| crystal | symmetry | method | remark | formation energy [eV/atom] |
|---|---|---|---|---|
| NaAgBaCrV2O8 | P3m1 | rMS-RPBEl | doubtful: it includes the strain energy of another functional's geometry | -2.0 |